Computed values

We ran OFR2 on rhombohedral InGeP [R3m, No. 160] and found that its density of states N(E) averaged over approximately EF ± 0.2 eV is 0.295 states/eV per atom, its average band velocity magnitude at EF is 8.255 10⁵ m/s and its E − E(P63mc) is 9.15 meV atom⁻¹.